Simulation summary

C₃₂H₃₀Si₂ [P1̄]; r2SCAN+rVV10; m*h (22° off [11̄0]): 5.2 m₀; m*h (9° off [110]): 13 m₀
KTlGeTe2S [C2/m]; r2SCAN+rVV10; S 3p electron count per atom (filled states): 4.6; sulfur 3p band centre (filled states only, valence band top at zero): -3.15 eV
GeHfPt₅ [P4/mmm]; r²SCAN; bulk modulus K: 225 GPa
LiAgMnCl4 [Imma]; r2SCAN+U; hull distance: 10 meV/atom; crystallographic density Dx: 3.30 g/cm3